Computed values

Within r2SCAN+rVV10, N2 Sn1 Zn1 (P-6m2) is found to have a density of states within about 0.2 eV of the Fermi energy of 0.239 states/eV per atom and an average Fermi velocity of 2.846 10⁵ m/s.